Calculated properties

* Sr2FeTaO6 (P4/mmm), +1% biaxial strain in the (001) plane: PET-OMat-S (machine-learned potential) ΔE vs. the undeformed cell 2.715 meV/atom, avg. in-plane stress (+ = tension) 3.271 GPa
* MgLa2Co2 (Cmmm), +2.4% uniaxial strain along [001]: SevenNet-l3i5 (machine-learned potential) (remark: doubtful: it relaxed to a cell whose proportions differ from the given one's by over 8%) ΔE vs. the undeformed cell 1.726 meV/atom, σ_uniaxial (tensile > 0) 0.984 GPa
* BaAg₂GeSSe₃ (#8), -0.75% uniaxial strain parallel to [100]: r2SCAN meta-GGA ΔE vs. the undeformed cell 0.159 meV/atom, σ_uniaxial (tensile > 0) -0.217 GPa
* HfPt₂S₂Se₄ (#156), (0001)-plane biaxial strain: -2.4%, cell clamped out of plane: r²SCAN+D3(BJ) ΔE vs. the undeformed cell 16.88 meV/atom, avg. in-plane stress (+ = tension) -5.315 GPa